DFT results

- SiWO5 [Pm], +1.5% biaxial strain in the (001) plane: MACE-MPA-0 (machine-learned potential) energy relative to the unstrained cell 1.533 meV/atom, mean in-plane stress, positive in tension 1.107 GPa
- WMo2N3 [P-3m1], -2% uniaxial strain along [1-100]: MACE-MPA-0 (machine-learned potential) energy relative to the unstrained cell 7.116 meV/atom, uniaxial stress, positive in tension -11.67 GPa
- smithsonite (zinc carbonate), ε = +1.5% along [1-100], all other strain components zero: DFT (PBEsol) energy relative to the unstrained cell 1.389 meV/atom, uniaxial stress, positive in tension 3.682 GPa
- Ta<sub>2</sub>Se<sub>8</sub>I [No. 97], under biaxial strain of +0.8% in the (001) plane: PET-OMat-S (machine-learned potential) energy relative to the unstrained cell 0.354 meV/atom, mean in-plane stress, positive in tension 0.244 GPa
- ordered Cd<sub>0.5</sub>Hg<sub>0.5</sub>Se [No. 160], under biaxial strain of -2% in the (0001) plane: DFT (PBEsol) energy relative to the unstrained cell 6.346 meV/atom, mean in-plane stress, positive in tension -1.724 GPa
- In<sub>2</sub>GaP<sub>3</sub> [No. 156], shear strain of +3.6% between the [1-100] and [11-20] directions: MACE-MPA-0 (machine-learned potential) energy relative to the unstrained cell 3.376 meV/atom, shear stress 1.211 GPa
- Ba<sub>2</sub>ZrTiO<sub>6</sub> [No. 25], under biaxial strain of +2% in the (001) plane: WC energy relative to the unstrained cell 11.37 meV/atom, mean in-plane stress, positive in tension 6.284 GPa
- In<sub>6</sub>Sn [No. 12], under biaxial strain of -1.5% in the (001) plane: DFT (PBEsol) (remark: doubtful) energy relative to the unstrained cell 3.437 meV/atom
- ordered Cd<sub>0.25</sub>Hg<sub>0.75</sub>Se [No. 215], under biaxial strain of -1.5% in the (001) plane: DFT-LDA energy relative to the unstrained cell 1.570 meV/atom, mean in-plane stress, positive in tension -0.627 GPa
- fluorite calcium fluoride, under biaxial strain of +0.5% in the (111) plane: PET-MAD-S 1.6 (machine-learned potential) energy relative to the unstrained cell 0.237 meV/atom, mean in-plane stress, positive in tension 0.524 GPa
- CsGeI<sub>2</sub>Br [No. 47], under biaxial strain of +0.8% in the (001) plane: DFT (PBEsol) energy relative to the unstrained cell 0.627 meV/atom, mean in-plane stress, positive in tension 0.351 GPa
- γ-tungstic oxide, +2.4% equibiaxial strain in (100), other strain components zero: DFT (PBEsol) energy relative to the unstrained cell 8.320 meV/atom, mean in-plane stress, positive in tension 5.251 GPa